Calculations on the (0001) facet of hexagonal Ni3Sn (10.6 Å film) with PBE yield an average distance from each atom to its closest neighbor of 2.553 Å, a film thickness measured between the outermost atomic centers of 8.857 Å and a closest atom–atom distance of 2.515 Å.
With PBEsol, we obtain for a (010) slab of TiAl2 (about 12 Å thick, with Si for the outermost Al) an average distance from each atom to its closest neighbor of 2.715 Å, an out-of-plane distance between the outermost atoms of 10.01 Å and a nearest-neighbor distance between a substituted site and the rest of the film of 2.785 Å.
Calculations on the (110) facet of B33 ZrNi (Cmcm) (12.5 Å film) with PBE yield an average distance from each atom to its closest neighbor of 2.608 Å, a film thickness measured between the outermost atomic centers of 11.26 Å and a closest atom–atom distance of 2.545 Å.
With LDA, we obtain for the (010) facet of cadmium monoantimonide (Pbca) (4.1 Å film) an average distance from each atom to its closest neighbor of 2.738 Å, a film thickness measured between the outermost atomic centers of 2.232 Å and a closest atom–atom distance of 2.738 Å.
Calculations on the (110) surface of chalcopyrite AgGaS2 (I-42d) (4.1 Å film) with r²SCAN yield an average distance from each atom to its closest neighbor of 2.267 Å, a film thickness measured between the outermost atomic centers of 3.152 Å and a closest atom–atom distance of 2.197 Å.
With PBE, we obtain for the (11-20) facet of Sn2GeSeTe2 (P3m1) (6.5 Å film) an average distance from each atom to its closest neighbor of 2.740 Å, a film thickness measured between the outermost atomic centers of 4.401 Å and a closest atom–atom distance of 2.566 Å.
With r²SCAN, we obtain for the (100) facet of lanthanum copper oxyselenide (P4/nmm) (8.0 Å film) an average distance from each atom to its closest neighbor of 2.336 Å, a film thickness measured between the outermost atomic centers of 6.199 Å and a closest atom–atom distance of 2.254 Å.
Calculations on the (010) facet of Zr6CN5 (Cmmm) (6.9 Å film) with PBEsol yield an average distance from each atom to its closest neighbor of 2.225 Å, a film thickness measured between the outermost atomic centers of 4.701 Å and a closest atom–atom distance of 2.139 Å.
Calculations on the (11-20) facet of W2GeSi (P-6m2) (6.3 Å film) with PBEsol yield an average distance from each atom to its closest neighbor of 2.503 Å, a film thickness measured between the outermost atomic centers of 5.309 Å and a closest atom–atom distance of 2.497 Å.
With PBE, we obtain for the (11-20) facet of cobalt monotelluride (P6_3/mmc) (7.9 Å film) an average distance from each atom to its closest neighbor of 2.509 Å, a film thickness measured between the outermost atomic centers of 6.097 Å and a closest atom–atom distance of 2.455 Å.
Calculations on the (001) facet of MnP-type tungsten monophosphide (6.2 Å film) with PBEsol yield an average distance from each atom to its closest neighbor of 2.440 Å, a film thickness measured between the outermost atomic centers of 5.274 Å and a closest atom–atom distance of 2.433 Å.
With PBEsol, we obtain for the (11-20) facet of ilmenite-type magnesium metagermanate (R-3) (7.4 Å film) an average distance from each atom to its closest neighbor of 1.878 Å, a film thickness measured between the outermost atomic centers of 6.692 Å and a closest atom–atom distance of 1.790 Å.